Calculated properties

formula  space group  system  functional  remark  result
non-crystalline Co71B23Ta6  -  -  r2SCAN  a learned potential made the glass; the density missed its lab check  mean coordination by solid-angle shells 12.110; mean bond length by solid-angle shells 2.413 Å
Ca4SiN4  P21/c, #14  mobile electrons  HSE06 with spin–orbit coupling  -  900 K Seebeck coefficient when doped to 1e+21 carriers per cubic centimeter -45 μV K⁻¹
KPbFeOF6  P21/m  -  r2SCAN+U  -  hole eff. mass (2° from [10−1]) 1.4 m_e; m_h* along b 4.1 m_e; effective mass of holes in the [101] direction 5.2 m_e
HfZr5Co6  Immm  -  r2SCAN with spin–orbit coupling  -  magnetocrystalline anisotropy constant 0.063 MJ/m³; E_MAE 0.013 meV per magnetic atom
NaOsO4  I41/a, #88  189Os Mössbauer resonance  r2SCAN  -  Os quadrupole coupling constant -6.89 mm/s; EFG tensor eigenvalue V_zz for Os -9.67 ×10²¹ V/m²; EFG asymmetry parameter η at the Os site 0.00
CaPt4Sb2  P42/mnm, #136  -  r2SCAN  -  EFG tensor eigenvalue V_zz for Pt -3.63 ×10²¹ V/m²; EFG asymmetry parameter η at the Pt site 0.71
ordered In0.5Al0.5N  Pmc21, #26  N_i  r2SCAN with HSE06 band edges  further charges may be stable  N_unpaired (q = +3) 0.00
Y2FeRuSi2  P-4m2, #115  -  r2SCAN with spin–orbit coupling  -  m_orb(Y) for M ∥ b -0.003 μ_B; m_orb(Fe) for M ∥ b 0.070 μ_B; local orbital moment on Y for spin quantisation along the a axis -0.003 μ_B; local orbital moment on Fe for spin quantisation along the a axis 0.073 μ_B
monoclinic AlNbO4  -  Al_Nb, in the growth that favours it most  r2SCAN with HSE06 band edges  -  defect formation energy E^f for a mid-gap Fermi level 2.76 eV
V3RhIr2  P4/mmm, #123  -  r2SCAN  -  EFG tensor eigenvalue V_zz for Ir 8.15 ×10²¹ V/m²; EFG asymmetry parameter η at the Ir site 0.00; magnitude of the Ir quadrupole coupling constant 161 MHz; position of the highest-frequency peak in the iridium NQR spectrum 80.4 MHz
Ta2FeRh9  P4/mmm, #123  -  r2SCAN with spin–orbit coupling  -  Fe orbital magnetic moment (spin quantization axis along c) 0.069 μ_B; local orbital moment on Fe for spin quantisation along the a axis 0.068 μ_B
Na2MgPaSe4  P2/m, #10  -  r2SCAN+rVV10  -  enthalpy of formation -1.53 eV per atom
ceria (CeO2)  -  Ce_i, in the growth that favours it most  r2SCAN with HSE06 band edges  further charges may be stable  defect formation energy E^f for a mid-gap Fermi level 1.70 eV
C18H16  P21/c  -  r2SCAN+rVV10 shifted to the HSE06 gap  -  refractive index at 589 nm 2.62
Ti4FeRu5  P4/mmm  -  r2SCAN with spin–orbit coupling  -  Fe orbital magnetic moment (spin quantization axis along c) 0.058 μ_B; local orbital moment on Fe for spin quantisation along the a axis 0.061 μ_B
La3ONTe2  Pnma, #62  -  r2SCAN+rVV10 shifted to the HSE06 gap  -  direct optical absorption onset E_onset at 10 μm⁻¹ 2.84 eV
monoclinic LaNbO4  -  Nb_La, in the growth that favours it most  r2SCAN with HSE06 band edges  -  formation energy in the +3 charge state with the Fermi level at the valence band maximum -4.92 eV; formation energy in the +2 charge state with the Fermi level at the valence band maximum -5.25 eV; formation energy in the +1 charge state with the Fermi level at the valence band maximum -1.85 eV; formation energy in the 0 charge state with the Fermi level at the valence band maximum 2.10 eV; formation energy in the -1 charge state with the Fermi level at the valence band maximum 6.66 eV
Ca3Mo2Si3O12  Ia-3d, #230  at 600 K  r2SCAN+U  -  50% quantile of the κ_L-weighted phonon frequency distribution for a 100 nm grain size 89 cm-1; 90% quantile of the κ_L-weighted phonon frequency distribution for a 100 nm grain size 239 cm-1
Li7NbO6  R3, #146  W_Nb  r2SCAN with HSE06 band edges  The perfect crystal gains by a distortion that a defect or a carrier set off in another calculation, so it is probably unstable at 0 K, and these numbers are for the undistorted form  (+/0) CTL above the VBM 4.04 eV; (+/0) CTL below the CBM 1.32 eV; (0/-) CTL above the VBM 4.87 eV; (0/-) CTL below the CBM 0.49 eV
orthorhombic ZnSb  Pbca  O on Sb's site  DD-RSH-CAM  further charges may be stable  (+/3-) CTL above the VBM 0.10 eV; (+/3-) CTL below the CBM 0.48 eV
Zn4B6O13  I-43m, #217  Mn_Zn, in the growth that favours it most  r2SCAN with HSE06 band edges  -  formation energy in the 0 charge state with the Fermi level at the valence band maximum 0.05 eV
Ag2HgSnSe2S2  Fmm2, #42  hole carriers  HSE06 with spin–orbit coupling  -  900 K Seebeck coefficient when doped to 1e+18 carriers per cubic centimeter 3 μV K⁻¹; 900 K Seebeck coefficient when doped to 1e+19 carriers per cubic centimeter 471 μV K⁻¹; 900 K Seebeck coefficient when doped to 1e+20 carriers per cubic centimeter 311 μV K⁻¹; 900 K Seebeck coefficient when doped to 1e+21 carriers per cubic centimeter 157 μV K⁻¹
orthorhombic LaYO3  -  V_Y, in the growth that favours it most  r2SCAN with HSE06 band edges  -  defect formation energy E^f for a mid-gap Fermi level -0.18 eV
Au (111) coating on LiAlO2 (100) (γ-LiAlO2 structure)  -  -  r2SCAN+rVV10  -  interfacial distance 2.30 Å